Calculated properties

Compound  Symmetry  Case  Functional  Remark  Result
MgRuO4F  C2/m  -  PBEsol  -  crystal density 3.214 g/cm³; average nearest-neighbor distance ⟨d_NN⟩ 1.777 angstrom; b-axis lattice constant 7.033 angstrom; unit cell dimension c 8.399 angstrom; lattice parameter β (conventional cell) 119.6 degrees; average Mg-site bond length (6 nearest neighbors) 2.048 angstrom
Au₂Pt₃PdHf₂  C222  -  PET-OMAD-S (machine-learned potential)  -  isotropic shear modulus μ (Hill approximation) 84.40 GPa; VRH Young's modulus 222.8 GPa; highest Γ-point phonon frequency of the simulation cell 174.3 cm-1; ΔH_mix relative to HfPd₂Au (I4/mmm) and HfPt₂Au (I4/mmm) -5.485 meV/atom; Hill-averaged Poisson ratio 0.320; longitudinal wave speed c_L in a polycrystal 4.165 km s⁻¹
NbTaO₂I₆  Cm  -  DD-PBE0  -  calculated energy band gap 1.58 eV
GaVO4  P2/c  -  HSE06  without LO-TO splitting  top zone-centre optical mode 869 cm-1
erbium dialuminide  P6/mmm  -  r²SCAN  -  isotropic shear modulus μ (Hill approximation) 68.63 GPa; VRH Young's modulus 158.3 GPa; single-crystal elastic constant C11 186.3 GPa; single-crystal elastic constant C12 33.69 GPa; single-crystal elastic constant C13 43.58 GPa; single-crystal elastic constant C33 96.89 GPa
CuW₇  C2/m  -  PBEsol  -  room-temperature resistivity 15.6 μΩ cm
In₂Ni₆N  Fm3̄m  -  HISS  doubtful: the average over energy may be far from the value at the Fermi level itself, and can even change the other way  average DOS within approximately ±0.2 eV of the Fermi level 0.209 states/eV per atom
Hf2Ge2SeS  P4mm  -  rev-vdW-DF2  -  highest Γ-point phonon frequency of the simulation cell 264.6 cm-1
Pt₅V  Cmmm  -  PBEsol  -  ΔE_f -0.36 eV per atom
AuNb₇  P4/mmm  pressurized to 4 GPa  PBEsol  -  average DOS within approximately ±0.2 eV of the Fermi level 0.869 states/eV per atom
SnMoW  I4/mmm  -  PBEsol  -  incompressibility 167 GPa
Pt₄I₅Br₃  P1  -  r2SCAN+SOC  doubtful: it includes the strain energy of another functional's geometry  ΔH_mix relative to PtI₂ (P21/c) and PtBr₂ (P21/c) 6.146 meV/atom
MAX-phase GaV₂C  -  -1.5% equibiaxial strain in (0001)  PBEsol  -  average volume per atom 11.4 Å^3/atom
NiLaSiN  P4/nmm  -  BEEF-vdW  doubtful: it includes the strain energy of another functional's geometry  ΔE_f -1.07 eV per atom
PtLiKF₆  P312  -  SevenNet-0 (machine-learned potential)  -  single-crystal elastic constant C44 13.96 GPa; Hill-averaged Poisson ratio 0.310; longitudinal wave speed c_L in a polycrystal 3.274 km s⁻¹; shear sound speed (polycrystalline) 1.719 km s⁻¹; Debye characteristic temperature from elastic data 227.2 K
SnBaS₃  C2/m  -  WC  -  calculated energy band gap 0.72 eV